First-principles data

| formula | space group | method | remark | C11 [GPa] | C12 [GPa] | C13 [GPa] | C33 [GPa] | C44 [GPa] | C66 [GPa] |
|---|---|---|---|---|---|---|---|---|---|
| CaNi₂O₄ | No. 141 | r2SCAN+U | elastically unstable | 203 | 43.1 | 110 | 173 | 43.0 | -13.6 |
| SrLaSn₆ | No. 123 | r2SCAN | - | 81.4 | 38.7 | 37.8 | 78.3 | 32.3 | 35.8 |